DFT results

WC predicts that rhombohedral Cr1 Ge1 Te3 (R-3) (remark: doubtful: it includes the strain energy of another functional's geometry) has a ΔHf of -0.11 eV atom⁻¹. PET-OMat-S (machine-learned potential) predicts that a two-dimensional structure of monoclinic Bi1 In1 Sb2 Te6 (Cm) (1L) (remark: doubtful: it includes the strain energy of another functional's geometry) has a ΔHf of -0.18 eV atom⁻¹. PW91 gives monoclinic Al1 Ga3 N4 (Pm) (remark: doubtful: it includes the strain energy of another functional's geometry) a ΔHf of -0.74 eV atom⁻¹. MACE-MPA-0 (machine-learned potential) gives monoclinic Hf1 O2 S1 Te1 Zr1 (P21) a ΔHf of -2.30 eV atom⁻¹. MACE-MPA-0+D3(BJ) (machine-learned potential) gives Ga2Al4P2SbAs3 (P1) a ΔHf of -0.38 eV atom⁻¹. DFT-LDA gives AlBNSb (R3m) (remark: doubtful: it includes the strain energy of another functional's geometry) a ΔHf of -0.35 eV atom⁻¹. MACE-MPA-0 (machine-learned potential) predicts that orthorhombic S8 Ta1 W2 Zr1 (Pmm2) (remark: doubtful: it includes the strain energy of another functional's geometry) has a ΔHf of -0.96 eV atom⁻¹. GGA-PBEsol predicts that monoclinic Ir3 Se5 Te1 (Cm) has a ΔHf of -0.34 eV atom⁻¹.